TiPdSi2 (space group P21/m) by PBE (remark: doubtful: it includes the strain energy of another functional's geometry) → enthalpy of formation -0.49 eV per atom
orthorhombic boron nitride (space group Fmm2, no. 42), isolated sheet, 3 ML by rev-vdW-DF2 → mean NN distance 1.450 Å, distance between the outermost atomic planes 6.656 Å, average spacing between neighboring layers 3.328 Å